DFT results

With DFT-PBEsol, we obtain for Ba$_{2}$FePtO$_{6}$ (Fm$\bar{3}$m, no. 225) (biaxial ε$_{∥}$ = +0.8%, (110) plane) a density of states within about 0.2 eV of the Fermi level of 0.474 states/eV per atom, a spin polarisation near the Fermi level of -12.87 %, a largest spin moment on one atom of 3.431 μB, an energy relative to the unstrained cell of 1.205 meV/atom and a mean in-plane stress, positive in tension of 2.158 GPa.

With DFT-PBEsol, we obtain for RuCo2Ni (Cm) (at 16 GPa) a density of states within about 0.2 eV of the Fermi level of 1.435 states/eV per atom, a mean Fermi velocity of 2.471 10⁵ m/s, a spin polarisation near the Fermi level of -9.58 % and a largest spin moment on one atom of 0.937 μB.

Calculations on PdCuZn4 (C2/m) with rev-vdW-DF2 yield a density of states within about 0.2 eV of the Fermi level of 0.277 states/eV per atom.

With DFT-HSE06, we obtain for NbS (niobium monosulfide) (P$\bar{6}$m2, no. 187) (+2.25% (0001) biaxial strain, out-of-plane dimension fixed) a density of states within about 0.2 eV of the Fermi level of 0.553 states/eV per atom, a mean Fermi velocity of 6.389 10⁵ m/s, an energy relative to the unstrained cell of 20.24 meV/atom and a mean in-plane stress, positive in tension of 8.913 GPa.

With GAM, we obtain for CoNiAl2 (Fm-3m) (on the lattice of NiAgAl2) a density of states within about 0.2 eV of the Fermi level of 0.441 states/eV per atom, a mean Fermi velocity of 5.083 10⁵ m/s, a spin polarisation near the Fermi level of -17.85 % and a largest spin moment on one atom of 1.215 μB.

With DFT-r2SCAN, we obtain for Ru$_{2}$Pt$_{7}$ (P$\bar{3}$1m, no. 162) a density of states within about 0.2 eV of the Fermi level of 1.425 states/eV per atom, a shear modulus (Hill average) of 95.66 GPa, a Young's modulus (Hill average) of 258.1 GPa, an elastic constant C11 of 413.2 GPa, an elastic constant C12 of 238.1 GPa and an elastic constant C13 of 202.9 GPa.

Calculations on Ru$_{2}$Al$_{2}$Co (R3m, no. 160) with BEEF-vdW yield a density of states within about 0.2 eV of the Fermi level of 0.922 states/eV per atom, a spin polarisation near the Fermi level of -7.52 % and a largest spin moment on one atom of 0.934 μB.

Calculations on ScCo2 (Fd-3m) (no spin) with DFT (LDA) yield a density of states within about 0.2 eV of the Fermi level of 1.233 states/eV per atom.